Crystal & System & Method & Result \\
\hline
the reactant complex of the gas-phase protolysis Ir(hfac)(CO)2 + N2H4 → Ir(NH2NH)(CO)2 + Hhfac & singlet; Hhfac: hexafluoroacetylacetone (enol), hfac: hexafluoroacetylacetonate & ωB97X-D3(BJ) & r_Ir–O (bond cleaved in the reaction) 2.07 Å; bond order (Mayer) of the Ir–O bond broken on going from reactants to products 0.42; r_H–N (bond cleaved in the reaction) 1.02 Å; bond order (Mayer) of the H–N bond broken on going from reactants to products 0.98; r_Ir–N (bond formed during the reaction) 2.13 Å; bond order (Mayer) of the Ir–N bond formed on going from reactants to products 0.51 \\
the transition state of the gas-phase silylation Ir(acac)(cod) + SiH2Cl2 → Ir(SiHCl2)(cod) + Hacac & singlet path, step 1 of 2; Hacac: acetylacetone (enol), acac: acetylacetonate, cod: 1,5-cyclooctadiene & ωB97X-D3(BJ) & r_Ir–O (bond cleaved in the reaction) 2.05 Å; bond order (Mayer) of the Ir–O bond broken on going from reactants to products 0.84; r_H–Si (bond cleaved in the reaction) 1.49 Å; bond order (Mayer) of the H–Si bond broken on going from reactants to products 0.82; r_Ir–Si (bond formed during the reaction) 2.83 Å; bond order (Mayer) of the Ir–Si bond formed on going from reactants to products 0.27 \\